First-principles data

We ran r²SCAN+DMFT at 600 K on Gd1 Ni7 O12 (Im-3) and found that its relative spectral weight of the magnetic ions at the poorer edge of that gap is 0.00 %.

When Al1 Ni3 O6 (P-3m1) is calculated with PBEsol+DMFT at 600 K, the relative spectral weight of the magnetic ions at the poorer edge of that gap is 0.00 %.

When Li2RuO3 (C2/m) is calculated with r²SCAN+DMFT at 600 K, the relative spectral weight of the magnetic ions at the poorer edge of that gap is 0.00 %.

We ran r²SCAN+DMFT at 600 K on Cs6 F16 Ni5 (Cmce) and found that its relative spectral weight of the magnetic ions at the poorer edge of that gap is 72 %.

We ran r²SCAN+DMFT at 600 K on Ca1 O5 V2 (Pmmn) and found that its relative spectral weight of the magnetic ions at the poorer edge of that gap is 84 %.

When GdBi3Fe4O12 (Pm) is calculated with PBEsol+DMFT at 600 K, the relative spectral weight of the magnetic ions at the poorer edge of that gap is 40 %.

When orthorhombic perovskite SmNiO3 is calculated with r²SCAN+DMFT at 600 K (remark: 4f levels left out), the relative spectral weight of the magnetic ions at the poorer edge of that gap is 0.00 %.

We ran r²SCAN+DMFT at 600 K on Ba1 Cr1 F7 Mg1 (P21/c) and found that its relative spectral weight of the magnetic ions at the poorer edge of that gap is 87 %.

We ran PBEsol+DMFT at 600 K on Ba4 Fe1 O8 Ta1 (Cmmm) (double counting: following, bands: pbesol, kelvin: 600) and found that its relative spectral weight of the magnetic ions at the poorer edge of that gap is 1 %.

When O'3-NaNiO2 (double counting: following, bands: pbesol, kelvin: 600) is calculated with PBEsol+DMFT at 600 K, the relative spectral weight of the magnetic ions at the poorer edge of that gap is 0.00 %.

When Ba2 Co1 O7 Si2 (C2/c) is calculated with PBEsol+DMFT at 600 K, the relative spectral weight of the magnetic ions at the poorer edge of that gap is 74 %.

When Sr2Ru2O7 (Fd-3m) is calculated with PBEsol+DMFT at 600 K, the relative spectral weight of the magnetic ions at the poorer edge of that gap is 0.00 %.